Calculated properties

α-cristobalite SiO2(101) with a single-silanol surface concentration of 4.9 × 10¹⁴ cm⁻², reaction O-Sn(tBu)(NMe2)2* + NH3 → O-Sn(tBu)(NH2)(NMe2)* + HNMe2 (co-reactant's ligand exchange; following O-H* + Sn(tBu)(NMe2)3 → O-Sn(tBu)(NMe2)2* + HNMe2; the grafted Sn is bonded to one O of the surface), 1.63 nm² cell; RPBE//r2SCAN+rVV10 (remark: r2SCAN+rVV10 missed its lab check on barriers; a lower path may exist); activation energy from the adsorbed state 1.12 eV; ETS relative to the separated reactants 0.81 eV; reverse activation barrier Ea,r with respect to the adsorbed products 1.26 eV
Ge(110) with one F on each top Ge atom, etch step Cl2(g) → Cl (on its neighbour Ge) + Cl (on the site's own Ge), with the surface's Ge-Ge (the named bond) parted (the first reaction of Cl2 near the Ge-Ge chain bond of (*Ge)(*GeF)GeF2; once the site has reacted with 1 F2), 1.36 nm² cell; ωB97M-V//r2SCAN+rVV10 (remark: r2SCAN+rVV10 missed its lab check on barriers; another bond may react more easily); activation energy from the adsorbed state 1.12 eV; TS energy relative to separated reactants 0.78 eV; backward reaction barrier 3.39 eV; overall barrier (largest rise from any state to a later one) 1.12 eV
clean Si(111)-2×2 with adatoms, reaction PH2C(CH3)3(g) → PHC(CH3)3* + H* (dissociative adsorption; PHC(CH3)3 goes to the Si rest atom and H to the Si adatom) at an adatom and the nearest rest atom (bare Si and bare Si), 1.54 nm² cell; r2SCAN+rVV10 (remark: this method missed its lab check on barriers; the path was followed in a higher electronic state; the surface has already gained unpaired spins); activation energy from the adsorbed state 0.30 eV